DFT results

At the r2SCAN+U level, WO2 (space group P212121) shows a magnetic moment of 0.0 μB per atom.
At the DFT (r2SCAN) level, InI$_{3}$ (space group Fddd, #70) shows a magnetic moment of 0.0 μB per atom.
According to DFT (r2SCAN), Ta$_{4}$Ir$_{4}$Rb$_{3}$CsO$_{24}$ (space group C2, #5) has a magnetic moment of 0.0 μB per atom.
According to r2SCAN+U, WMoO3 (space group R3c) has a magnetic moment of 0.0 μB per atom.
At the DFT (r2SCAN) level, Fe5Co4Al (space group P4/m) shows a magnetic moment of 2.0 μB per atom.
According to hybrid DFT (HSE06), SnPtTe (space group Pca2$_{1}$, #29) has a magnetic moment of 0.0 μB per atom.
At the DFT (r2SCAN) level, NbHf$_{2}$CoS$_{6}$ (space group R$\bar{3}$, #148) shows a magnetic moment of 0.0 μB per atom.
At the DFT (r2SCAN) level, BeZr$_{2}$B$_{3}$ (space group P6/mmm, #191) shows a magnetic moment of 0.0 μB per atom.